Crystal; Symmetry; Functional; Result
C14H13NOS; #4; r2SCAN+rVV10; "magnitude of e²qQ/h at the N site 3.93 MHz; highest nuclear quadrupole resonance frequency of nitrogen 2.97 MHz; electric field gradient V_zz at S 15.9 ×10²¹ V/m²; S quadrupolar asymmetry parameter η_Q 0.46; magnitude of e²qQ/h at the S site 26.6 MHz; highest nuclear quadrupole resonance frequency of sulfur 13.8 MHz"
La2Pd3Zn6; #189; r²SCAN; "magnitude of e²qQ/h at the Pd site 163 MHz; highest nuclear quadrupole resonance frequency of palladium 45.2 MHz"
TaNi4Ga; #12; r²SCAN; "magnitude of e²qQ/h at the Ga site 12.6 MHz; highest nuclear quadrupole resonance frequency of gallium 6.35 MHz"
Ti2NiRu; #123; r²SCAN; "magnitude of e²qQ/h at the Ni site 4.93 MHz; highest nuclear quadrupole resonance frequency of nickel 2.47 MHz; electric field gradient V_zz at Ru -1.95 ×10²¹ V/m²; Ru quadrupolar asymmetry parameter η_Q 0.15; magnitude of e²qQ/h at the Ru site 21.6 MHz; highest nuclear quadrupole resonance frequency of ruthenium 6.46 MHz"